1. rhombohedral Lu2AsTe(10-14) surface (R-3m): r2SCAN+rVV10 γ_surf 0.82 J/m2
2. Ag2In2Te3Se (C2), temperature: 300: HSE06 c-axis lattice thermal conductivity at 300 K from the Boltzmann transport equation with HSE06 1.60 W/m-K
3. MnFeSi2 (P21): r2SCAN total magnetic moment per atom 0.78 Bohr magnetons per atom
4. rhombohedral ordered In1.5Ga0.5O3 (R3), temperature: 300, carriers: electrons, doping: 19: r2SCAN AMSET n-type PF_best/PF_worst at 300 K and the optimal doping for the best axis 1.0, zT_max (n-type, 300 K, assumed κ_lat) 0.10, deformation potential constant E1 for electrons 6.8 eV, AMSET input high-frequency relative permittivity 4.4, total (electronic + ionic) dielectric constant passed to AMSET 13.1, ħω_po 69 meV
5. triclinic BeW6O12 (P1): r2SCAN maximum directional lattice thermal conductivity at 300 K from the Boltzmann transport equation with r2SCAN 22.83 W/m-K
6. Y2Cu3O6 (C2/m): r2SCAN+U total magnetic moment per atom 0.00 Bohr magnetons per atom
7. monoclinic PbTa2O6 (C2/c): r2SCAN with the gap of HSE06, with independent particles maximum refractive index over all polarization directions at a wavelength of 532 nm 2.41
8. cubic NiBeSi (F-43m): r2SCAN bulk modulus K 155 GPa